First-principles data

When Cs2PbCdBr6 (space group Fm-3m, #225) is calculated with r²SCAN, the r²SCAN bandgap excluding SOC is 2.25 eV.
When RbO2H2F (space group P-421m) is calculated with r²SCAN, the r²SCAN bandgap excluding SOC is 4.94 eV.
When Na2Sn3Cl8 (space group C2/m) is calculated with r²SCAN, the r²SCAN bandgap excluding SOC is 3.06 eV.
When TlBi2Cl7 (space group P-1, #2) is calculated with r²SCAN, the r²SCAN bandgap excluding SOC is 3.60 eV.
We ran r²SCAN on Tl2SeS2 (space group Cmc2_1, #36) and found that its r²SCAN bandgap excluding SOC is 0.80 eV.
We ran r²SCAN on Cs2PaSeI5 (space group I4mm, #107) and found that its r²SCAN bandgap excluding SOC is 1.62 eV.
We ran r²SCAN on AgHIBr (space group R3m, #160) and found that its r²SCAN bandgap excluding SOC is 2.37 eV.
We ran r²SCAN on Na2BaSr2Sn2 (space group R-3m, #166) and found that its r²SCAN bandgap excluding SOC is 0.55 eV.
We ran r²SCAN on Bi3SCl7 (space group P3m1, #156) and found that its r²SCAN bandgap excluding SOC is 2.87 eV.
When RbTeS3 (space group P-1, #2) is calculated with r²SCAN, the r²SCAN bandgap excluding SOC is 1.62 eV.
When K2CdSb(SH)S3 (space group P-1, #2) is calculated with r²SCAN, the r²SCAN bandgap excluding SOC is 3.09 eV.
When La2H4S (space group R-3m, #166) is calculated with r²SCAN, the r²SCAN bandgap excluding SOC is 2.43 eV.